{"compound": "cubic AuNi4Yb", "space_group": "F-43m", "method": "DFT-r2SCAN", "magnetization [T]": 0.32, "spin polarisation P(EF) [%]": -86}
{"compound": "cubic AgAuPdY", "space_group": "F-43m", "method": "DFT-r2SCAN", "5d orbital population per Au atom (occupied states)": 9.6, "centre of gravity of the occupied Au 5d states with respect to the Fermi energy [eV]": -4.91}
{"compound": "tetragonal FeO6SbSn", "space_group": "P42nm", "method": "r2SCAN+U shifted to the HSE06 gap", "refractive index at 589 nm (E ⊥ c)": 2.05, "index of refraction along c at a wavelength of 589 nm": 2.15}
{"compound": "Fe2Sc3B2N3", "space_group": "I4/mmm", "method": "DFT-r2SCAN", "plasma energy [eV]": 3.04, "root mean square (RMS) electron velocity on the Fermi surface [×10⁵ m/s]": 3.89, "figure of merit ρ0λ [×10⁻¹⁶ Ω m²]": 22.6, "minimum plasma frequency [eV]": 2.25, "largest intraband plasma frequency [eV]": 3.37, "best-axis ρλ [×10⁻¹⁶ Ω m²]": 18.5}